First-principles data

- MgHg4Te5 [I-4m2], (100) face: r2SCAN+rVV10 ionisation potential from a semi-local functional 5.11 eV, electron affinity at the semilocal level 4.92 eV